DFT results

- Zr2TiN [Immm]: r²SCAN electrical resistivity at 300 K 35 μΩ-cm
- Li2PtGa [F-43m]: r²SCAN electrical resistivity at 300 K 9 μΩ-cm